- SrSn2F6 (space group C2/c): r2SCAN distance to the next valence band 0.17 eV
- C₈H₆Cl₂O₂ (space group P1̄): r2SCAN+rVV10 distance to the next valence band 0.01 eV
- CrTi3(PO4)6 (space group R3): r2SCAN distance to the next valence band 0.00 eV
- NZP-type RbHf₂(PO₄)₃: r2SCAN distance to the next valence band 0.00 eV
- Ba2NdInS5 (space group Cmc21): r2SCAN+rVV10 distance to the next valence band 0.00 eV
- CdInSbSe (space group R3m): r2SCAN+rVV10 distance to the next valence band 0.00 eV
- KHS3 (space group P21): r2SCAN distance to the next valence band 0.11 eV
- Pb₂GeF₈ (space group C2/m): r2SCAN distance to the next valence band 0.03 eV
- Ag2PdSnF8 (space group P-1): r2SCAN distance to the next valence band 0.30 eV
- K₂LiHoCl₆ (space group P2₁/c): r2SCAN+rVV10 distance to the next valence band 0.00 eV
- RbTlZnF₆ (space group P312): r2SCAN distance to the next valence band 0.00 eV
- KCaAsCl₆ (space group P312): r2SCAN+rVV10 distance to the next valence band 0.79 eV
- Sr(PF₆)Cl (space group R3m): r2SCAN distance to the next valence band 0.54 eV
- Pb₄HgBr₈ (space group C2/m): r2SCAN+rVV10 distance to the next valence band 1.08 eV
- Rb₄HI₂Cl (space group P2/m): r2SCAN+rVV10 distance to the next valence band 0.71 eV
- La₃Cu₃As₄ (space group I4̄3d): r2SCAN distance to the next valence band 0.00 eV
- C₅H₁₁F₄N₂P (space group P1̄): r2SCAN+rVV10 distance to the next valence band 0.04 eV
- CdGeAsP (space group Cc): r2SCAN distance to the next valence band 0.17 eV
- Ba₂InSbO (space group P2₁/m): r2SCAN+rVV10 distance to the next valence band 0.93 eV
- CdO (space group P6₃/mmc): r2SCAN distance to the next valence band 0.00 eV
- PdF₄ (space group P2/c): r2SCAN+rVV10 distance to the next valence band 0.15 eV
- C₁₈H₁₂N₄O₄ (space group P1̄): r2SCAN+rVV10 distance to the next valence band 0.05 eV
- Cs₂CdHfS₄ (space group Fddd): r2SCAN+rVV10 distance to the next valence band 0.00 eV
- Rb₆Br₂Cl₃F (space group C2/m): r2SCAN+rVV10 distance to the next valence band 0.00 eV